DFT results

## SnSi7 (space group R3), +4.5% biaxial strain in the (0001) plane, other dimensions held
optPBE-vdW results
energy relative to the unstrained cell: 38.56 meV/atom
mean in-plane stress, positive in tension: 6.105 GPa